Relaxed structures from a DFT study of Si substituting for Al at the coincidence interface of Al-terminated θ-CuAl2(001) with N-terminated WC-type TaN(0001)

They can include metastable forms and reference structures, such as a clean host or a free molecule. Learned potentials proposed many of the starting structures, and made any amorphous part.

A periodic cell (Al69Cu35N60SiTa45), relaxed in r2SCAN with the first 48 atoms held:
210
Lattice="6.0007 6.0007 0 -12.0015 6.0007 0 1.5852 -1.3009 23.6396" pbc="T T T"
Al -7.888 7.92 0.048
Al -6.101 5.564 0.121
Cu -2.649 1.955 0.207
Cu -4.348 3.861 0.344
Cu -5.014 10.534 0.313
Cu 1.982 3.506 0.373
Ta 2.414 3.296 19.545
Ta -8.792 6.501 19.523
Ta 0.441 1.294 19.583
Ta -2.379 2.1 19.61
Ta -5.167 2.895 19.628
Ta -8.007 3.704 19.608
Ta -0.363 4.107 19.622
Ta 4.445 5.267 19.611
Ta -6.003 5.741 19.588
Ta 1.62 6.073 19.624
Ta -3.972 7.672 19.572
Ta -6.811 8.509 19.629
Ta -4.737 10.483 19.587
Ta -3.17 4.881 19.679
Ta -1.151 6.881 19.659
N 3.539 2.09 20.931
N -4.884 4.519 20.934
N -5.588 7.357 20.91
N 1.65 0.088 20.95
N -1.157 0.886 21.026
N -3.944 1.644 20.988
N 0.851 2.896 20.973
N -1.916 3.66 20.967
N 5.71 4.121 21.015
N 2.834 4.846 21.013
N -7.643 5.353 20.952
N 0.045 5.705 20.963
N -2.757 6.54 20.968
N -3.585 9.213 20.992
N -0.752 8.518 21.182
Al 0.135 -0.305 21.998
Al -0.708 2.571 22.012
Al -6.489 4.3 21.966
Al 3.184 6.413 22.008
Al -2.411 8.03 22.04
Al -5.239 8.851 21.987
Al 2.431 3.262 22.124
Cu -4.394 6.072 22.137
Al -8.789 6.513 22.086
Al 0.871 7.958 22.419
Cu -2.256 4.601 22.759
Al 0.235 5.35 22.809
Cu -0.266 2.59 0.237
Cu 0.585 7.695 0.605
Cu 4.331 4.399 0.698
Cu -1.963 4.678 0.669
Cu -8.523 5.164 0.7
Cu -5.389 7.979 0.739
Al -10.373 6.825 1.027
Al 2.288 5.911 1.399
Al -3.91 6.037 1.704
Al -3.271 8.929 1.663
Al -1.076 0.709 1.798
Al -1.293 6.93 2.039
Al -5.965 3.782 2.218
Al 0.153 4.242 2.151
Al -3.103 2.737 2.326
Al -7.18 6.736 2.302
Al -8.911 8.744 2.421
Al -5.988 9.872 2.418
Cu 0.804 1.9 3.066
Cu -8.11 4.616 3.115
Cu -2.133 4.847 3.131
Cu 0.842 7.574 3.14
Cu 3.907 4.855 3.213
Cu -5.092 7.689 3.185
Al -9.245 6.72 4.285
Al -1.177 2.732 4.37
Al -4.265 3.794 4.444
Al 5.906 5.777 4.432
Al -3.1 6.807 4.399
Al 2.884 6.76 4.42
Al -4.161 9.796 4.371
Al -6.109 5.652 4.486
Al -0.101 5.684 4.543
Al -1.187 8.667 4.454
Al 1.791 3.832 4.586
Al -7.274 8.656 4.561
Cu -8.204 4.789 5.528
Cu -2.178 4.764 5.534
Cu 0.819 1.749 5.631
Cu -5.153 7.76 5.561
Cu 3.888 4.772 5.702
Cu 0.83 7.704 5.653
Al -3.125 2.761 6.593
Al -4.234 5.662 6.684
Al -10.227 5.782 6.725
Al -3.168 8.788 6.678
Al -1.222 0.848 6.765
Al -0.182 3.694 6.823
Al -6.222 3.798 6.754
Al -7.212 6.806 6.779
Al -1.27 6.771 6.773
Al -6.182 9.736 6.82
Al 2.827 2.729 6.892
Al 1.887 5.571 6.87
Cu -8.304 4.739 7.999
Cu -2.168 4.721 8.015
Cu -5.073 7.697 7.985
Al 0.874 7.659 8.203
Cu -4.399 3.926 8.616
Al 0.479 1.506 8.889
Al 4.244 5.134 8.863
Al -2.345 2.171 9.006
Al -8.851 6.87 9.03
Al -4.854 10.477 8.968
Al -6.183 5.69 9.088
Cu -6.746 3.192 9.225
Si -3.525 6.285 9.162
Cu -6.971 8.684 9.181
Cu -3.157 8.679 9.178
Cu 2.373 3.29 9.282
Cu -0.229 3.977 9.311
Cu 1.848 5.833 9.336
Cu -1.1 6.624 9.306
Al 4.007 3.686 11.229
Al -9.184 4.89 11.166
Al 5.995 5.739 11.172
Al -7.175 6.914 11.227
Al 0.52 7.229 11.205
Al -2.227 7.99 11.235
Al -5.18 8.929 11.185
Al 2.006 1.715 11.274
Al -0.832 2.552 11.276
Al -6.305 4.107 11.348
Al 1.248 4.469 11.269
Al -1.501 5.207 11.269
Al 3.171 6.553 11.274
Al -4.392 6.027 11.38
N -1.178 0.897 12.305
N -7.598 5.286 12.304
N -10.382 6.091 12.31
N -2.748 6.477 12.338
N -5.558 7.32 12.284
N -8.365 8.084 12.335
N -0.738 8.471 12.35
N -3.561 9.29 12.305
N -6.371 10.108 12.301
N 0.837 2.877 12.361
N -1.91 3.711 12.401
N -4.821 4.539 12.414
N 2.853 4.872 12.355
N 0.054 5.678 12.384
N 2.007 7.63 12.394
Ta 0.42 1.29 13.799
Ta -2.39 2.11 13.771
Ta -5.15 2.888 13.779
Ta 2.438 3.285 13.812
Ta -0.36 4.088 13.829
Ta -3.167 4.874 13.783
Ta 4.431 5.297 13.796
Ta -5.984 5.703 13.811
Ta 1.635 6.082 13.824
Ta -8.778 6.487 13.787
Ta -1.161 6.886 13.821
Ta -3.964 7.701 13.792
Ta -6.766 8.499 13.787
Ta -1.975 9.688 13.793
Ta -4.774 10.497 13.778
N 1.623 0.089 15.223
N -1.18 0.898 15.234
N -3.974 1.697 15.242
N 3.633 2.092 15.225
N 0.827 2.887 15.244
N -1.978 3.696 15.244
N 5.63 4.096 15.225
N -4.774 4.497 15.236
N 2.837 4.893 15.244
N -7.581 5.288 15.231
N -2.773 6.49 15.242
N -5.57 7.304 15.232
N -0.768 8.496 15.242
N -3.572 9.295 15.226
N 0.025 5.699 15.266
Ta 0.423 1.29 16.687
Ta -2.373 2.093 16.702
Ta -5.172 2.893 16.709
Ta 2.43 3.293 16.686
Ta -7.966 3.685 16.696
Ta -0.375 4.093 16.714
Ta -3.172 4.891 16.716
Ta 4.433 5.294 16.697
Ta -5.97 5.692 16.695
Ta 1.63 6.096 16.713
Ta -8.773 6.488 16.672
Ta -1.169 6.892 16.721
Ta -3.967 7.686 16.692
Ta -6.769 8.494 16.69
Ta -4.771 10.488 16.685
N 1.616 0.093 18.1
N -1.176 0.891 18.123
N -3.977 1.7 18.145
N 3.625 2.1 18.097
N 0.821 2.89 18.112
N 5.629 4.094 18.126
N 2.836 4.899 18.124
N -7.579 5.293 18.11
N 0.025 5.701 18.149
N -5.588 7.308 18.111
N -0.772 8.499 18.147
N -3.57 9.29 18.115
N -1.982 3.697 18.151
N -4.777 4.497 18.15
N -2.765 6.478 18.151

A periodic cell (Al69Cu35N60SiTa45), relaxed in r2SCAN with the first 48 atoms held:
210
Lattice="6.0007 6.0007 0 -12.0015 6.0007 0 1.5852 -1.3009 23.6396" pbc="T T T"
Al -7.888 7.92 0.048
Al -6.101 5.564 0.121
Cu -2.649 1.955 0.207
Cu -4.348 3.861 0.344
Cu -5.014 10.534 0.313
Cu 1.982 3.506 0.373
Ta 2.414 3.296 19.545
Ta -8.792 6.501 19.523
Ta 0.441 1.294 19.583
Ta -2.379 2.1 19.61
Ta -5.167 2.895 19.628
Ta -8.007 3.704 19.608
Ta -0.363 4.107 19.622
Ta 4.445 5.267 19.611
Ta -6.003 5.741 19.588
Ta 1.62 6.073 19.624
Ta -3.972 7.672 19.572
Ta -6.811 8.509 19.629
Ta -4.737 10.483 19.587
Ta -3.17 4.881 19.679
Ta -1.151 6.881 19.659
N 3.539 2.09 20.931
N -4.884 4.519 20.934
N -5.588 7.357 20.91
N 1.65 0.088 20.95
N -1.157 0.886 21.026
N -3.944 1.644 20.988
N 0.851 2.896 20.973
N -1.916 3.66 20.967
N 5.71 4.121 21.015
N 2.834 4.846 21.013
N -7.643 5.353 20.952
N 0.045 5.705 20.963
N -2.757 6.54 20.968
N -3.585 9.213 20.992
N -0.752 8.518 21.182
Al 0.135 -0.305 21.998
Al -0.708 2.571 22.012
Al -6.489 4.3 21.966
Al 3.184 6.413 22.008
Al -2.411 8.03 22.04
Al -5.239 8.851 21.987
Al 2.431 3.262 22.124
Cu -4.394 6.072 22.137
Al -8.789 6.513 22.086
Al 0.871 7.958 22.419
Cu -2.256 4.601 22.759
Al 0.235 5.35 22.809
Cu -0.274 2.589 0.206
Cu 0.59 7.698 0.592
Cu 4.33 4.419 0.706
Cu -1.959 4.683 0.656
Cu -8.529 5.205 0.703
Cu -5.398 8 0.729
Al -10.399 6.841 1.057
Al 2.276 5.909 1.436
Al -3.266 8.952 1.628
Al -3.902 6.062 1.684
Al -1.097 0.751 1.854
Al -1.288 6.962 2.017
Al 0.159 4.214 2.141
Al -5.977 3.821 2.207
Al -3.088 2.774 2.311
Al -7.182 6.764 2.303
Al 3.067 2.773 2.424
Al -5.967 9.932 2.425
Cu 0.812 1.901 3.138
Cu -8.116 4.638 3.11
Cu -2.123 4.88 3.101
Cu 0.844 7.642 3.11
Cu -5.08 7.725 3.153
Cu 3.918 4.864 3.253
Al -9.243 6.733 4.28
Al -1.183 2.764 4.355
Al -4.254 3.847 4.423
Al -3.086 6.847 4.372
Al 2.89 6.81 4.365
Al -4.141 9.811 4.385
Al -6.096 5.691 4.477
Al -0.109 5.761 4.481
Al 5.91 5.809 4.475
Al -7.256 8.663 4.513
Al -1.181 8.696 4.455
Al 1.781 3.864 4.588
Cu -8.18 4.805 5.515
Cu -2.175 4.815 5.495
Cu -5.127 7.785 5.528
Cu 0.847 7.775 5.631
Cu 0.794 1.789 5.738
Cu 3.879 4.804 5.75
Al -3.118 2.825 6.583
Al -0.211 3.878 6.731
Al -4.21 5.736 6.673
Al -10.167 5.76 6.714
Al -6.093 9.753 6.698
Al -1.301 0.907 6.828
Al 2.928 2.678 6.844
Al -6.176 3.827 6.753
Al 1.799 5.739 6.757
Al -7.17 6.83 6.774
Al -1.199 6.817 6.8
Al -3.116 8.779 6.761
Cu -8.218 4.783 7.947
Cu -2.138 4.798 7.971
Cu -5.077 7.819 7.956
Al 0.746 1.902 8.311
Al 3.868 4.777 8.331
Al 0.998 7.772 8.29
Cu -4.376 4.077 8.652
Al -2.317 2.477 9.047
Al -5.048 10.522 8.972
Al -6.153 5.787 9.094
Al -3.359 6.537 9.114
Al -8.852 6.799 9.075
Cu -6.764 3.21 9.202
Cu -6.986 8.61 9.209
Cu -0.232 4.017 9.314
Cu 1.727 5.747 9.289
Cu -0.898 6.596 9.325
Cu -3.253 8.996 9.325
Cu 2.437 3.191 9.377
Si -0.717 0.366 9.527
Al -9.244 4.921 11.24
Al -2.25 7.995 11.238
Al 2.017 1.629 11.329
Al -0.855 2.519 11.341
Al 4.089 3.684 11.279
Al -6.314 4.099 11.35
Al 1.261 4.446 11.275
Al -1.518 5.207 11.274
Al 3.207 6.573 11.287
Al -7.182 6.904 11.281
Al 0.523 7.23 11.253
Al -5.204 8.955 11.251
Al -4.384 6.023 11.38
N 0.835 2.855 12.326
N 2.868 4.872 12.312
N -7.587 5.269 12.313
N -5.554 7.304 12.303
N -0.742 8.462 12.345
N -3.555 9.273 12.335
N -1.254 0.97 12.411
N -1.918 3.725 12.42
N -4.824 4.533 12.419
N 0.056 5.666 12.382
N -10.31 6.087 12.394
N -2.742 6.471 12.356
N 2.002 7.63 12.397
N -8.358 8.072 12.354
N -6.377 10.019 12.386
Ta 0.414 1.266 13.768
Ta -2.401 2.116 13.794
Ta -5.154 2.885 13.786
Ta 2.439 3.28 13.804
Ta -0.357 4.085 13.833
Ta -3.168 4.873 13.794
Ta 4.449 5.3 13.76
Ta -5.978 5.692 13.821
Ta 1.638 6.075 13.824
Ta -8.767 6.478 13.813
Ta -1.159 6.88 13.829
Ta -3.961 7.693 13.806
Ta -6.765 8.482 13.813
Ta -1.975 9.68 13.804
Ta -4.786 10.5 13.763
N 1.621 0.085 15.227
N -1.18 0.894 15.232
N 3.626 2.094 15.244
N 0.828 2.878 15.241
N 5.629 4.092 15.23
N -4.773 4.49 15.247
N 2.842 4.89 15.24
N -7.575 5.277 15.249
N -3.572 9.29 15.24
N -3.981 1.689 15.255
N -1.974 3.699 15.26
N 0.027 5.695 15.271
N -2.769 6.485 15.257
N -5.564 7.293 15.25
N -0.767 8.489 15.253
Ta 0.423 1.287 16.68
Ta -2.373 2.09 16.706
Ta -5.171 2.888 16.714
Ta 2.429 3.291 16.682
Ta -7.966 3.681 16.701
Ta -0.372 4.089 16.715
Ta -3.17 4.887 16.723
Ta 4.433 5.291 16.689
Ta -5.969 5.688 16.702
Ta 1.633 6.091 16.713
Ta -8.773 6.486 16.678
Ta -1.167 6.888 16.726
Ta -3.966 7.683 16.698
Ta -6.77 8.492 16.697
Ta -4.771 10.486 16.683
N 1.614 0.092 18.102
N -1.175 0.889 18.124
N -3.977 1.698 18.149
N 3.623 2.1 18.102
N 0.822 2.887 18.113
N 5.629 4.094 18.129
N 2.838 4.897 18.125
N -7.579 5.291 18.116
N -5.588 7.307 18.117
N -3.571 9.289 18.12
N -1.981 3.696 18.156
N -4.776 4.495 18.155
N 0.027 5.699 18.152
N -2.764 6.476 18.157
N -0.771 8.497 18.153

A periodic cell (Al69Cu35N60SiTa45), relaxed in r2SCAN with the first 48 atoms held:
210
Lattice="6.0007 6.0007 0 -12.0015 6.0007 0 1.5852 -1.3009 23.6396" pbc="T T T"
Al -7.888 7.92 0.048
Al -6.101 5.564 0.121
Cu -2.649 1.955 0.207
Cu -4.348 3.861 0.344
Cu -5.014 10.534 0.313
Cu 1.982 3.506 0.373
Ta 2.414 3.296 19.545
Ta -8.792 6.501 19.523
Ta 0.441 1.294 19.583
Ta -2.379 2.1 19.61
Ta -5.167 2.895 19.628
Ta -8.007 3.704 19.608
Ta -0.363 4.107 19.622
Ta 4.445 5.267 19.611
Ta -6.003 5.741 19.588
Ta 1.62 6.073 19.624
Ta -3.972 7.672 19.572
Ta -6.811 8.509 19.629
Ta -4.737 10.483 19.587
Ta -3.17 4.881 19.679
Ta -1.151 6.881 19.659
N 3.539 2.09 20.931
N -4.884 4.519 20.934
N -5.588 7.357 20.91
N 1.65 0.088 20.95
N -1.157 0.886 21.026
N -3.944 1.644 20.988
N 0.851 2.896 20.973
N -1.916 3.66 20.967
N 5.71 4.121 21.015
N 2.834 4.846 21.013
N -7.643 5.353 20.952
N 0.045 5.705 20.963
N -2.757 6.54 20.968
N -3.585 9.213 20.992
N -0.752 8.518 21.182
Al 0.135 -0.305 21.998
Al -0.708 2.571 22.012
Al -6.489 4.3 21.966
Al 3.184 6.413 22.008
Al -2.411 8.03 22.04
Al -5.239 8.851 21.987
Al 2.431 3.262 22.124
Cu -4.394 6.072 22.137
Al -8.789 6.513 22.086
Al 0.871 7.958 22.419
Cu -2.256 4.601 22.759
Al 0.235 5.35 22.809
Cu -0.268 2.606 0.232
Cu 0.597 7.695 0.613
Cu 4.346 4.401 0.7
Cu -1.964 4.697 0.66
Cu -8.521 5.185 0.699
Cu -5.39 7.993 0.741
Al -10.363 6.833 1.023
Al 2.314 5.923 1.415
Al -3.903 6.058 1.702
Al -3.265 8.951 1.65
Al -1.056 0.722 1.783
Al 0.158 4.3 2.114
Al -1.287 6.975 2.053
Al -5.93 3.8 2.239
Al -3.075 2.76 2.325
Al -7.155 6.755 2.304
Al -8.871 8.776 2.407
Al -5.957 9.917 2.433
Cu 0.83 1.959 3.027
Cu -8.086 4.628 3.106
Cu -2.115 4.877 3.119
Cu 3.936 4.882 3.221
Cu 0.873 7.596 3.153
Cu -5.071 7.729 3.185
Al -9.211 6.731 4.219
Al -1.141 2.773 4.345
Al 5.924 5.828 4.425
Al -3.082 6.833 4.402
Al 2.936 6.803 4.419
Al -4.133 9.825 4.394
Al -4.232 3.821 4.459
Al 1.838 3.907 4.546
Al -6.071 5.689 4.492
Al -0.089 5.724 4.545
Al -1.161 8.687 4.472
Al -7.266 8.702 4.571
Cu -8.168 4.808 5.513
Cu -2.155 4.787 5.523
Cu 0.881 1.807 5.558
Cu -5.129 7.813 5.559
Cu 3.921 4.848 5.727
Cu 0.874 7.745 5.669
Al -3.011 2.735 6.578
Al -4.203 5.715 6.681
Al -10.172 5.839 6.653
Al -0.12 3.724 6.783
Al -6.199 3.832 6.759
Al 1.891 5.638 6.841
Al -1.226 6.774 6.812
Al -7.199 6.861 6.776
Al -3.108 8.777 6.753
Al -6.157 9.807 6.808
Al -0.997 0.871 6.901
Al 2.854 2.793 6.871
Cu -2.095 4.687 7.995
Cu -8.276 4.811 7.959
Cu -5.085 7.816 7.982
Al 0.958 7.755 8.213
Cu -4.366 4.032 8.638
Al 4.097 5.07 8.802
Al -4.942 10.681 8.948
Al -2.308 2.211 9.026
Al -8.913 6.872 9.023
Al -6.145 5.759 9.068
Al -3.341 6.477 9.093
Si 0.505 1.476 9.171
Cu -6.771 3.214 9.189
Cu -7.036 8.657 9.154
Cu 2.32 3.248 9.287
Cu -0.206 3.902 9.308
Cu 1.75 5.815 9.322
Cu -0.89 6.558 9.318
Cu -3.253 8.957 9.291
Al 4.007 3.687 11.223
Al -9.177 4.874 11.171
Al 5.981 5.74 11.195
Al 3.162 6.554 11.247
Al -7.189 6.914 11.225
Al 0.51 7.23 11.249
Al -2.234 7.974 11.208
Al -5.169 8.907 11.154
Al 2.01 1.706 11.307
Al -0.84 2.543 11.294
Al -6.311 4.099 11.331
Al 1.236 4.466 11.279
Al -1.528 5.198 11.257
Al -4.389 6.02 11.36
N -1.185 0.89 12.304
N 2.849 4.87 12.349
N -7.6 5.283 12.299
N -10.386 6.081 12.309
N -5.567 7.317 12.283
N -8.367 8.083 12.337
N -0.746 8.463 12.34
N -3.571 9.288 12.33
N -6.373 10.098 12.291
N 0.831 2.875 12.371
N -1.916 3.708 12.406
N -4.83 4.536 12.411
N 0.043 5.667 12.389
N -2.75 6.472 12.351
N 2.007 7.625 12.391
Ta 0.417 1.285 13.803
Ta -2.396 2.105 13.771
Ta -5.155 2.886 13.778
Ta 2.434 3.283 13.814
Ta -0.366 4.085 13.834
Ta -3.173 4.871 13.783
Ta 4.426 5.292 13.795
Ta -5.987 5.7 13.806
Ta 1.632 6.077 13.825
Ta -8.78 6.482 13.788
Ta -1.166 6.881 13.824
Ta -3.968 7.697 13.79
Ta -6.769 8.496 13.785
Ta -1.979 9.683 13.791
Ta -4.777 10.49 13.778
N 1.62 0.086 15.223
N -1.184 0.894 15.235
N -3.978 1.693 15.241
N 3.63 2.089 15.225
N 0.824 2.884 15.246
N -1.982 3.692 15.245
N 5.627 4.092 15.225
N -4.779 4.494 15.235
N 2.834 4.89 15.245
N -7.583 5.285 15.23
N -2.776 6.486 15.245
N -5.573 7.3 15.23
N -0.771 8.492 15.242
N -3.575 9.291 15.226
N 0.022 5.696 15.268
Ta 0.421 1.287 16.688
Ta -2.376 2.091 16.702
Ta -5.174 2.891 16.709
Ta 2.428 3.291 16.687
Ta -7.968 3.683 16.695
Ta -0.377 4.091 16.715
Ta -3.175 4.889 16.717
Ta 4.431 5.292 16.697
Ta -5.972 5.69 16.694
Ta 1.628 6.094 16.714
Ta -8.774 6.486 16.672
Ta -1.171 6.89 16.722
Ta -3.969 7.683 16.692
Ta -6.771 8.492 16.69
Ta -4.773 10.486 16.685
N 1.615 0.092 18.1
N -1.177 0.89 18.123
N -3.978 1.699 18.145
N 3.624 2.099 18.097
N 0.82 2.889 18.112
N 5.628 4.093 18.126
N 2.835 4.898 18.124
N -7.58 5.292 18.11
N 0.024 5.7 18.15
N -5.59 7.307 18.111
N -0.773 8.498 18.147
N -3.571 9.289 18.115
N -1.984 3.696 18.152
N -4.778 4.496 18.15
N -2.766 6.477 18.151

A periodic cell (Al69Cu35N60SiTa45), relaxed in r2SCAN with the first 48 atoms held:
210
Lattice="6.0007 6.0007 0 -12.0015 6.0007 0 1.5852 -1.3009 23.6396" pbc="T T T"
Al -7.888 7.92 0.048
Al -6.101 5.564 0.121
Cu -2.649 1.955 0.207
Cu -4.348 3.861 0.344
Cu -5.014 10.534 0.313
Cu 1.982 3.506 0.373
Ta 2.414 3.296 19.545
Ta -8.792 6.501 19.523
Ta 0.441 1.294 19.583
Ta -2.379 2.1 19.61
Ta -5.167 2.895 19.628
Ta -8.007 3.704 19.608
Ta -0.363 4.107 19.622
Ta 4.445 5.267 19.611
Ta -6.003 5.741 19.588
Ta 1.62 6.073 19.624
Ta -3.972 7.672 19.572
Ta -6.811 8.509 19.629
Ta -4.737 10.483 19.587
Ta -3.17 4.881 19.679
Ta -1.151 6.881 19.659
N 3.539 2.09 20.931
N -4.884 4.519 20.934
N -5.588 7.357 20.91
N 1.65 0.088 20.95
N -1.157 0.886 21.026
N -3.944 1.644 20.988
N 0.851 2.896 20.973
N -1.916 3.66 20.967
N 5.71 4.121 21.015
N 2.834 4.846 21.013
N -7.643 5.353 20.952
N 0.045 5.705 20.963
N -2.757 6.54 20.968
N -3.585 9.213 20.992
N -0.752 8.518 21.182
Al 0.135 -0.305 21.998
Al -0.708 2.571 22.012
Al -6.489 4.3 21.966
Al 3.184 6.413 22.008
Al -2.411 8.03 22.04
Al -5.239 8.851 21.987
Al 2.431 3.262 22.124
Cu -4.394 6.072 22.137
Al -8.789 6.513 22.086
Al 0.871 7.958 22.419
Cu -2.256 4.601 22.759
Al 0.235 5.35 22.809
Cu -0.265 2.589 0.229
Cu 0.591 7.695 0.603
Cu 4.346 4.387 0.708
Cu -1.96 4.68 0.662
Cu -8.519 5.154 0.71
Cu -5.387 7.983 0.746
Al -10.365 6.826 1.021
Al 2.305 5.912 1.401
Al -3.909 6.04 1.709
Al -3.269 8.929 1.684
Al -1.062 0.706 1.794
Al -1.287 6.94 2.039
Al 0.17 4.25 2.137
Al -5.976 3.784 2.217
Al -3.089 2.742 2.322
Al -7.169 6.731 2.307
Al -8.892 8.741 2.421
Al -5.957 9.887 2.437
Cu 0.824 1.905 3.063
Cu -8.109 4.619 3.146
Cu -2.113 4.849 3.113
Cu 0.856 7.581 3.133
Cu 3.926 4.854 3.213
Cu -5.088 7.695 3.205
Al -9.216 6.718 4.292
Al -1.15 2.734 4.361
Al -4.25 3.811 4.425
Al 5.931 5.777 4.441
Al -3.085 6.81 4.394
Al 2.904 6.763 4.406
Al -4.143 9.783 4.429
Al -6.101 5.668 4.508
Al -0.085 5.696 4.535
Al -1.181 8.662 4.466
Al 1.807 3.844 4.58
Al -7.254 8.655 4.565
Cu -2.147 4.76 5.503
Cu 0.846 1.756 5.627
Cu -8.179 4.782 5.565
Cu 0.852 7.71 5.642
Cu -5.136 7.762 5.598
Cu 3.901 4.784 5.699
Al -3.099 2.775 6.571
Al -6.188 3.791 6.736
Al -4.185 5.675 6.655
Al -10.181 5.81 6.738
Al -1.201 0.858 6.758
Al -0.136 3.701 6.815
Al -7.194 6.83 6.812
Al -1.25 6.764 6.793
Al -3.151 8.78 6.797
Al -6.165 9.767 6.811
Al 2.846 2.758 6.904
Al 1.9 5.608 6.862
Cu -2.128 4.689 7.973
Cu -8.22 4.814 8.028
Cu -5.133 7.733 8.042
Al 0.939 7.747 8.187
Cu -4.422 4.066 8.643
Al 0.483 1.505 8.898
Al 4.165 5.189 8.866
Al -2.327 2.221 9.003
Al -8.85 6.925 9.031
Al -4.943 10.612 8.972
Al -3.358 6.439 9.105
Cu -6.746 3.216 9.202
Si -6.157 5.731 9.159
Cu -7.027 8.787 9.159
Cu 2.334 3.324 9.281
Cu -0.241 3.951 9.317
Cu 1.77 5.857 9.334
Cu -0.903 6.57 9.311
Cu -3.241 8.914 9.291
Al 3.999 3.692 11.233
Al -9.187 4.88 11.169
Al 5.977 5.746 11.194
Al -7.186 6.925 11.196
Al 0.517 7.235 11.243
Al -2.225 7.967 11.207
Al -5.17 8.913 11.164
Al 2.005 1.716 11.273
Al -0.833 2.555 11.288
Al -6.312 4.088 11.339
Al 1.236 4.472 11.274
Al -1.525 5.205 11.259
Al 3.165 6.553 11.263
Al -4.371 6.023 11.367
N -1.185 0.902 12.309
N -7.595 5.287 12.273
N -10.385 6.09 12.305
N -5.568 7.316 12.263
N -8.371 8.088 12.335
N -0.747 8.463 12.348
N -3.573 9.293 12.331
N -6.374 10.106 12.296
N 0.833 2.877 12.365
N -1.916 3.713 12.405
N -4.832 4.541 12.404
N 2.846 4.877 12.356
N 0.045 5.674 12.39
N -2.744 6.478 12.36
N 2.008 7.631 12.396
Ta 0.418 1.291 13.801
Ta -2.394 2.11 13.774
Ta -5.155 2.89 13.779
Ta 2.434 3.286 13.813
Ta -0.365 4.089 13.833
Ta -3.172 4.874 13.784
Ta 4.427 5.298 13.797
Ta -5.989 5.705 13.799
Ta 1.633 6.082 13.827
Ta -8.78 6.488 13.78
Ta -1.164 6.884 13.828
Ta -3.969 7.701 13.788
Ta -6.77 8.5 13.781
Ta -1.98 9.688 13.788
Ta -4.777 10.496 13.777
N 1.621 0.09 15.221
N -1.183 0.898 15.236
N -3.977 1.697 15.243
N 3.631 2.092 15.222
N 0.825 2.887 15.246
N -1.981 3.696 15.246
N 5.627 4.095 15.224
N -4.779 4.497 15.233
N 2.834 4.893 15.246
N -7.583 5.289 15.226
N -2.776 6.49 15.245
N -5.574 7.303 15.227
N -0.771 8.496 15.243
N -3.575 9.295 15.224
N 0.022 5.699 15.269
Ta 0.422 1.289 16.688
Ta -2.376 2.094 16.703
Ta -5.174 2.894 16.709
Ta 2.428 3.293 16.686
Ta -7.968 3.686 16.694
Ta -0.377 4.093 16.715
Ta -3.175 4.891 16.717
Ta 4.431 5.294 16.697
Ta -5.972 5.692 16.692
Ta 1.628 6.096 16.715
Ta -8.774 6.488 16.669
Ta -1.171 6.893 16.723
Ta -3.97 7.686 16.691
Ta -6.771 8.494 16.688
Ta -4.772 10.488 16.684
N 1.615 0.093 18.099
N -1.177 0.891 18.123
N -3.978 1.701 18.145
N 3.624 2.1 18.096
N 0.82 2.89 18.112
N 5.628 4.094 18.126
N -4.778 4.498 18.15
N 2.835 4.899 18.125
N -7.58 5.294 18.109
N -5.59 7.308 18.11
N -0.773 8.5 18.147
N -3.571 9.29 18.114
N -1.983 3.698 18.152
N 0.024 5.701 18.15
N -2.766 6.478 18.151
